PBEsol run on Co2ZnAl3(101) surface (P4/mmm, no. 123), film 5.5 angstroms in thickness finished: magnetic moment = 0.12 μB per atom
HLE17 run on MgLaAgIn (F-43m, no. 216) finished: density of states within about 0.4 eV of the Fermi level = 1.032 states/eV per atom
LDA run on TiNbO4 (Cm, no. 8) finished: density of states within about 0.4 eV of the Fermi level = 0.485 states/eV per atom
PBEsol run on Nb3V(110) surface (Fm-3m, no. 225), film 6.8 angstroms in thickness finished: work function = 4.72 eV
AM05 run on LaCoBN (P4/nmm, no. 129) finished: density of states within about 0.4 eV of the Fermi level = 0.360 states/eV per atom
PBEsol run on GdCuO2(11-20) surface (R-3m, no. 166), film 5.4 angstroms in thickness finished: magnetic moment = 1.75 μB per atom
r²SCAN run on Y3Sb2S(10-10) surface (P-3m1, no. 164), film 7.2 angstroms in thickness finished: mean distance to the nearest neighbour = 2.837 Å, distance between the film's outermost nuclei = 6.156 Å, shortest distance between two atoms = 2.611 Å
r²SCAN run on monoclinic V6C5(110) surface (C2/m, no. 12), film 8.4 angstroms in thickness finished: density of states within about 0.2 eV of the Fermi level = 0.631 states/eV per atom